HSE06 (relaxed in HSE06) run on self-trapped holes (a peroxide at charge +2) in amorphous In-Ga-Zn oxide (In:Ga:Zn = 1:1:4) (remark: a learned potential made the glass; not checked against measurements, and a related check on crystals missed) finished: standard deviation over sites at the top of the valence band of the transition level (+2/+1) = 0.38 eV